DFT results

At the DFT-LDA level, Mg3ZnO2S2 (Pmm2) (remark: doubtful: the cell and its end members may not have kept one structure) shows an alloy formation enthalpy from the Pmmn parent compounds Mg2OS and Zn2OS of -34.70 meV per atom.